DFT results

ordered In0.25Ga0.25Al0.5P (space group Cm), (010) surface, 5.9 Å thick film by GGA-PBEsol => mean nearest-neighbour distance 2.362 angstrom, film thickness measured between the outermost atomic centers 4.531 angstrom, minimum nearest-neighbour distance 2.320 angstrom
RuNiSi2 (space group Pmn2_1), (010) surface, 10.9 Å thick film by GGA-PBE => E_vac − E_F 4.60 eV
W2MoSi6 (space group C222), (001) surface, 13.2 Å thick film by GGA-PBE => E_vac − E_F 4.39 eV
WSeTe (space group P6_3mc), 2D slab, 2 layers thick by PET-MAD-S 1.6+D3(BJ) (machine-learned potential) => energy of cleavage 0.46 J m-2
ScNbGa2, (110)-oriented film, ca. 8 Å thick, outermost niobium exchanged for titanium by optB88-vdW => density of states N(E) averaged over approximately E_F ± 0.2 eV 0.948 states/eV per atom
Ag (space group Fm-3m) by PBE+D3 (remark: doubtful: the k-mesh, or the interpolation on it, may be too coarse) => density of states N(E) averaged over approximately E_F ± 0.4 eV 0.314 states/eV per atom
TiTaNbAl9 (space group Fmm2), Zn at the Al position (ZnAl) (next to 8 Al, 1 Nb, 1 Ta and 2 Ti), 1/27 substitution by GGA-PBE => energy of substitution 0.37 eV
B2 CoGa (space group Pm-3m), Cu at the Ga position (CuGa), 1/16 substitution by SevenNet-0 (machine-learned potential) => energy of substitution 0.90 eV